At the PBEsol level, Cu2Nb in I4/mmm (keeping the NbNi2 lattice) (remark: without LO-TO splitting) shows a highest zone-center phonon frequency of 299 cm-1.
According to RS-DDH, Mo2WSTe3Se2 in Cm ((001) plane strained biaxially by -1.5%) has a computed smallest direct gap of 1.778 eV.